* As1 Cu2 Sb1 Sr1 (P4/nmm), Bi dopant on a Sb site (Bi_Sb), substitution level 1/8: DFT (r2SCAN) lattice parameter a 4.471 angstrom, unit-cell parameter c 10.34 angstrom, ⟨d_NN⟩ (dopant site, 5-fold coordination) 2.742 angstrom, relative change in volume per atom 0.613 %
* Bi1 Ca1 Mg1, (100)-oriented film, ≈9-Å-thick layer, indices in the ordered crystal's lattice basis: rMS-RPBEl E_vac − E_F 3.50 eV
* Ni1 Sn5 Y3 (P6̄2m), (101̄0) slab, 19.9 Å thick: DFT (r2SCAN) mean nearest-neighbour distance 2.850 angstrom, separation of the film's two opposite outermost atomic planes 18.08 angstrom, minimum nearest-neighbour distance 2.680 angstrom
* Al1 As4 S16 Sc3 (I4̄): DFT (PBEsol) cell volume per atom 24.2 Å3/atom
* AuHgS (C2/m): DFT (r2SCAN) minimum nearest-neighbour distance 2.310 angstrom
* ferroelectric LiTaO₃ (R3c), Pb dopant on a Ta site (Pb_Ta), substitution level 1/8: DFT (r2SCAN) lattice parameter a 5.156 angstrom, unit-cell parameter c 13.93 angstrom, ⟨d_NN⟩ (dopant site, 6-fold coordination) 2.135 angstrom, relative change in volume per atom 1.695 %
* Al6 Ni1 (R3̄): WC near-Fermi-level density of states (DOS, window half-width ≈ 0.4 eV) 0.393 states/eV per atom
* As1 Mn1 Se4, freestanding sheet: r2SCAN+rVV10 E_vac − E_F 5.57 eV
* Nb₂AlC MAX phase (P6₃/mmc), Pb dopant on a Nb site (Pb_Nb), substitution level 1/16: optB88-vdW near-Fermi-level density of states (DOS, window half-width ≈ 0.4 eV) 0.410 states/eV per atom
* Ag1 Cu1 S2 Si1 Te2 Zn1 (C2): hybrid DFT (HSE06) calculated electronic band gap 0.91 eV
* Ba1 La1 O5 Ti2 (P4/mmm), Hf dopant on a Ba site (Hf_Ba), substitution level 1/4: hybrid DFT (HSE06) energy of substitution 4.22 eV
* Cd1 O6 Sn1 W1 (P4₂nm), (100) slab, 7.3 Å thick: HISS calculated electronic band gap 4.58 eV
* KYIn2Cl6 (R3), Sr substituting for Y, 1 in 4: hybrid DFT (HSE06) calculated width of the largest electronic gap close to E_F 2.644 eV, calculated highest occupied to lowest unoccupied eigenvalue gap 1.057 eV, total spin moment per cell 1 μ_B, maximum spin magnetic moment on a single atom 0.370 μ_B
* As2 Ca1 Co4 (P4₂/mnm), (100) slab, 14.4 Å thick: hybrid DFT (HSE06) near-Fermi-level density of states (DOS, window half-width ≈ 0.2 eV) 0.115 states/eV per atom, spin polarisation in the vicinity of the Fermi level 28.36 %
* Mg8In3 (C2/m), (001) surface, 11.1 Å film: DFT (PBEsol) E_vac − E_F 3.46 eV
* CrGaS3 (Cmc21): PBE0-1/3 calculated electronic band gap 3.22 eV
* Al1 C2 Hf1 Ta2 (P6₃/mmc), B dopant on a C site (B_C), substitution level 1/16: hybrid DFT (HSE06) energy of substitution 0.56 eV
* C2 Hf1 Nb2 (C2/m): OFR2 near-Fermi-level density of states (DOS, window half-width ≈ 0.4 eV) 0.336 states/eV per atom
* Ge1 Th2 (I4/mcm), (101) slab, 11.6 Å thick: r2SCAN+rVV10 surface energy σ 1.57 J m⁻²
* Ag1 Al1 (P3̄): DFT (PBEsol) near-Fermi-level density of states (DOS, window half-width ≈ 0.4 eV) 0.228 states/eV per atom
* Ag1 Al3 Co2 (P4/mmm): DFT (PBEsol) near-Fermi-level density of states (DOS, window half-width ≈ 0.4 eV) 0.475 states/eV per atom, shear modulus (VRH average) 68.97 GPa, Hill-averaged Young's modulus 179.5 GPa, stiffness matrix element C11 262.5 GPa, stiffness matrix element C12 90.58 GPa, stiffness matrix element C13 128.2 GPa
* Ge3 Mg4 Sr1 (P4/mmm), Ba dopant on a Sr site (Ba_Sr), substitution level 1/4: HISS near-Fermi-level density of states (DOS, window half-width ≈ 0.4 eV) 0.088 states/eV per atom
* Ag1 C1 Ca2 (Cmcm): r2SCAN+rVV10 (remark: doubtful: it includes the strain energy of another functional's geometry) formation energy 0.19 eV per atom
* Al2 Cu2 Pt3 Ru1 (Fmmm): DFT (r2SCAN) formation energy -0.58 eV per atom